DFT results

Calculations on CaCuSn in No. 44 (r2SCAN structure, axes a < c < b) with HSE06 + Boltzmann transport with a constant mean free path (remark: not checked against measurements) yield a three-axis average of the transverse orbital MR at a field-mean free path product of 100 T nm of 3.0 %, a three-axis average of the transverse orbital MR at a field-mean free path product of 1000 T nm of 91 %, an orbital Δρ_∥/ρ_0 averaged over three axes at Bℓ = 100 T·nm of 1.3 % and an orbital Δρ_∥/ρ_0 averaged over three axes at Bℓ = 1000 T·nm of 26 %.
Calculations on LuPdGe in No. 44 (r2SCAN structure, axes a < c < b) with r²SCAN + Boltzmann transport with a constant mean free path (remark: not checked against measurements) yield a three-axis average of the transverse orbital MR at a field-mean free path product of 100 T nm of 3.8 %, a three-axis average of the transverse orbital MR at a field-mean free path product of 1000 T nm of 100 %, an orbital Δρ_∥/ρ_0 averaged over three axes at Bℓ = 100 T·nm of 1.5 % and an orbital Δρ_∥/ρ_0 averaged over three axes at Bℓ = 1000 T·nm of 23 %.